Calculated properties

DFT-PBEsol predicts that tetragonal Au2CdO4 (space group I41/a, tetragonal) has an effective mass of electrons of 3.11 m₀.
DFT-PBEsol gives tetragonal Al4NPAs2 (space group I-42m, tetragonal) an effective mass of electrons of 0.19 m₀.
DFT-PBEsol gives Pb5S4Te (space group Immm) (remark: doubtful: the gap is so narrow that the bands may be inverted) an effective mass of electrons of 0.14 m₀.
DFT (LDA) predicts that beta-CuI (space group P-3m1, trigonal) has an effective mass of electrons of 0.20 m₀. In the lab, CuI (cubic (Td)) shows an electron mass of 0.3 m_e (single crystal).